With ωB97M-V//ωB97X-D3(BJ), we obtain for gaseous Rh(Me-amd)(CO)⁺ (cation of: carbonyl(N,N'-dimethylacetamidinato)rhodium) a multiplicity of the most stable spin state of 2.

Calculations on the gas-phase ion-pair formation e⁻ + RuOCl3 → RuOCl2⁺ + Cl⁻ + e⁻ with r2SCAN-D4//ωB97X-D3(BJ) (remark: not checked against measurements) yield a 0 K thermochemical limit for the reaction of 8.59 eV.

With scalar-relativistic MP2, we obtain for an isolated neutral Na–I atom pair (collision: head-on, energy: CM frame, electronic state: lowest found) (remark: not checked against measurements) a minimum interatomic separation R_min in a collision at 1000 eV of 0.521 Å and a minimum interatomic separation R_min in a collision at 3000 eV of 0.3481 Å.

Calculations on the N interstitial in wurtzite ZnO (P6₃mc) (charge +1, spin 1, about Cs symmetry, nucleus: N with 1 O at 1.25 Å and 2 Zn at 2.07 Å, part of the defect and with the most spin) with r2SCAN on HSE06 geometries (remark: in a test radical the isotropic part was over 25% off the all-electron value) yield an isotropic hyperfine parameter A_iso of ¹⁴N of 35.1 MHz and a ¹⁴N anisotropic hyperfine constant b (A∥ = a + 2b) of -16.7 MHz.

Calculations on the gas-phase silylation MoCl5 + SiHCl3 → Mo(SiCl3)Cl4 + HCl with PBE0-D3(BJ)//ωB97X-D3(BJ) (remark: not checked against measurements) yield a ΔH_rxn at 298 K of 40.1 kJ mol⁻¹.

Calculations on the Zn interstitial in 4H-SiC (P6₃mc) with r2SCAN with HSE06 band edges (remark: a lower state may be missing) yield a zero-phonon line energy E_ZPL for capture of a hole by the defect with charge 0 of 2.56 eV, a Franck–Condon relaxation energy on hole trapping by the 0 charge state of 0.99 eV and a free-to-bound emission linewidth at 300 K (hole capture in charge state 0) of 0.61 eV.

Calculations on the homogeneous gas reaction in which RhCl₃ and AlH(CH₃)₂ swap ligands to yield RhHCl₂ and Al(CH₃)₂Cl with collision theory for hard spheres 5 Å across (remark: not checked against measurements; no saddle was found, and the real rate may be far lower; needs a change of spin, so may be far slower; the pair may be trapped as a complex) yield a log10 k (upper bound, k in cm³ molecule⁻¹ s⁻¹, singlet path, high-pressure limit, 100 °C) of -9.5, a log10 k (upper bound, k in cm³ molecule⁻¹ s⁻¹, singlet path, high-pressure limit, 200 °C) of -9.4, a log10 k (upper bound, k in cm³ molecule⁻¹ s⁻¹, singlet path, high-pressure limit, 300 °C) of -9.4 and a log10 k (upper bound, k in cm³ molecule⁻¹ s⁻¹, singlet path, high-pressure limit, 400 °C) of -9.4.

Calculations on the reaction of NbF₅ with Si₂Cl₆ to form Nb(SiCl₃)F₄ and SiCl₃F in the gas phase with ωB97X-D3(BJ) yield a new Nb–Si bond length in the first product of 2.59 Å, a MBO(Nb–Si) for the new bond in the first product of 0.92, a Hirshfeld charge of Nb in the first product of 0.95 e, a length of the new silicon–fluorine bond in the second reaction product of 1.58 Å, a Si–F Mayer bond order in the second product (new bond) of 1.18 and a net charge on Si in the second product from Hirshfeld population analysis of 0.42 e.

Calculations on the gas-phase pre-insertion complex of MoO₂F₂ and SiCl₂ leading to MoO₂(SiCl₂F)F (singlet state) with r2SCAN-D4//ωB97X-D3(BJ) (remark: not checked against measurements) yield a H − H(separated reactants) at 298 K of -62.5 kJ mol⁻¹.

With PBEsol, we obtain for substitutional Ir in hcp Ru (remark: this method missed its lab check) a hydrostatic strain-induced shift in formation energy at ΔV/V = -1.5% of 23 meV, a hydrostatic strain-induced shift in formation energy at ΔV/V = +1.5% of -20 meV, a strain-induced change in formation energy, (001) biaxial strain of -2% of 43 meV, a strain-induced change in formation energy, (001) biaxial strain of +2% of -28 meV, a change in defect formation energy at -1% strain under uniaxial stress along [100] of 7 meV and a change in defect formation energy at +1% strain under uniaxial stress along [100] of -6 meV.

Calculations on a pseudomorphic Co film on Zn(0001) with PBEsol (remark: the same calculation in r2SCAN+rVV10 missed its lab check on wetting) yield a differential formation energy per atom of monolayer 1, unstrained bulk metal reference (wetting if negative) of 0.96 eV, a formation energy per atom of monolayer 2 relative to the unstrained bulk metal of -0.10 eV, a formation energy per atom of monolayer 3 relative to the unstrained bulk metal of 0.18 eV, a Δγ = (E_ML/sub − E_sub − N E_bulk)/A of 2.64 J/m², a cohesive energy per atom of the first monolayer on the substrate, including film–substrate bonding, vs. free atoms (positive = bound) of 4.86 eV and a subsurface burial energy of the first monolayer, per atom (negative if burial is favored) of -0.76 eV.

Calculations on an O atom (bonded to 1 Ga and 3 Zn; to 1 Ga and 2 Zn without the defect; 2.78 Å from the defect) at interstitial H (charge +1; as a hydroxyl; nearest metals Zn at 2.4 Å, Zn at 2.4 Å, Zn at 2.5 Å, Ga at 2.6 Å and Ga at 2.7 Å) in gallium zinc oxide (amorphous, 1 Ga per 1 Zn) with r2SCAN (remark: such values missed their lab check; a learned potential made the glass; includes a lasting rearrangement of the glass; the sign means little, as η is near 1) yield a C_Q(¹⁷O) of -3.61 MHz and a quadrupolar asymmetry of 0.97.